Simulation summary

compound  functional  work of separation [J m⁻²]  shortest distance across the interface [Å]  dipole-induced potential shift at the interface [eV]
PoO2(110) covered by AlInP2(100) [zincblende (110)]  r2SCAN+rVV10  2.07  1.78  2.18